Computed values

Q: What does DFT (r2SCAN) give for UNpNiOs in F-43m?
A: The magnitude of the U spin magnetic moment with spin-orbit coupling is 0.37 μB and the magnitude of the Np spin magnetic moment with spin-orbit coupling is 2.27 μB.

Task: estimate the DFT (r2SCAN) result for YMg₃Al₈ in P3m1.
Answer: distance between nearest aluminum atoms 2.67 Å, Mg–Al nearest-neighbor distance 3.08 Å and Y–Al nearest-neighbor distance 3.14 Å

Q: What does DFT (r2SCAN) give for Sc2Rh2Au in P4/mbm?
A: The colour parameter L* is 78, the CIELAB a* is 2, the b* is 3 and the C* is 4.

Q: What does DFT (r2SCAN) give for Ti₂AlSb₃ in P4̄m2?
A: The 400–700 nm absorption cross section per volume of a sphere in water in the small-particle limit is 8.1 μm²/μm³ and the 700–1350 nm absorption cross section per volume of a sphere in water in the small-particle limit is 4.3 μm²/μm³.